With r²SCAN, we obtain for Ag2CdSiTe4 in I-42m a computed smallest direct gap of 0.625 eV.
With PBEsol, we obtain for Ni_Al in A15 Nb3Al in Pm-3n (1 in every 8 substituted) a density of states within about 0.4 eV of the Fermi level of 1.216 states/eV per atom.
Calculations on a (101)-oriented surface of Co2Pt3Cu in P4/mmm (10.4 Å thick film) with EAM (force field) yield a surface energy of 2.6 J/m2.
With r²SCAN, we obtain for neutral Cu_Pt (next to 8 Cu and 4 Pt) in Pt3Cu5 in Cmmm (Pt-rich limit, 32-atom supercell) a defect formation energy of 0.2 eV.